First-principles data

When Ti on the Ni site at the (111) twin boundary in MnP-type NiSi (solute coverage 0.88 atoms/nm²) is calculated with GGA-PBEsol (remark: not checked against measurements), the lowest segregation energy relative to the same kind of site in bulk NiSi (negative if bound) is -1.46 eV.